{"formula": "monoclinic ordered Sc0.125Ga0.875N", "sg": "#8", "xc": "r2SCAN+rVV10", "ρ [g/cm³]": 5.74, "energy above the lowest-energy combination of other phases [meV per atom]": 75, "E_coh per atom [eV atom⁻¹]": 4.82}